First-principles data

crystal & symmetry & system & functional & remark & result \\
\hline
YMn₂Ge₂ & I4/mmm & neutral interstitial germanium, periodic cell with 25 atoms & DFT-PBEsol & - & density of states within about 0.4 eV of the Fermi level 0.609 states/eV per atom; spin polarisation near the Fermi level -13.50 %; net spin moment of the cell 17.66 μB; largest spin moment on one atom 1.878 μB \\
(1 1 0)-oriented NbV₅W₄ surface & P4/mmm & 6.5 Å thick & DFT-PBEsol & doubtful & density of states within about 0.2 eV of the Fermi level 1.110 states/eV per atom \\
(1 0 0)-oriented CdHg₂S₃ surface & Imm2 & 8.3 Å thick & DFT-r2SCAN & - & ionization potential 5.95 eV \\
VTaO₄ & C2/m & - & DFT-r2SCAN & - & calculated widest gap near the Fermi level 0.752 eV; calculated gap between filled and empty levels 0.752 eV \\